DFT results

| compound | symmetry | theory | remark | result |
|---|---|---|---|---|
| Ni4MnRe2As4TeO26 | P3 | r2SCAN+U+rVV10 | the magnetic order is undecided | magnetization 0.03 T; energy change from FM to the most stable non-FM ordering -6 meV per magnetic atom |
| Ni5PtN2 | Cmmm | r²SCAN | the magnetic order is undecided | magnetization 0.08 T; absolute value of the spin polarization at EF 11 %; energy change from FM to the most stable non-FM ordering 1 meV per magnetic atom |
| CsTiCl3 | C2/m | r2SCAN+U | - | magnetization 0.00 T; energy change from FM to the most stable non-FM ordering -46 meV per magnetic atom |
| Ba2Fe2OSe2F2 | I4/mmm | r²SCAN | - | magnetization 0.00 T; energy change from FM to the most stable non-FM ordering -51 meV per magnetic atom |
| BaSrCrTaO6 | No. 216 | r2SCAN+rVV10 | - | magnetization 0.00 T |
| CuHf3V8O24 | No. 2 | HSE06 | - | magnetization 0.00 T; energy change from FM to the most stable non-FM ordering -11.6 meV per magnetic atom |
| HoCoSn | Pnma | r²SCAN | 4f moments left out | magnetization 0.00 T; absolute value of the spin polarization at EF 0.00 %; energy change from FM to the most stable non-FM ordering -62 meV per magnetic atom |
| Ba7Ru8O32 | No. 81 | r²SCAN | the magnetic order is undecided | magnetization 0.20 T; absolute value of the spin polarization at EF 100 %; energy change from FM to the most stable non-FM ordering -1 meV per magnetic atom |
| La16Ni7VO24F16 | No. 1 | r2SCAN+U | the magnetic order is undecided | magnetization 0.01 T; energy change from FM to the most stable non-FM ordering -40 meV per magnetic atom |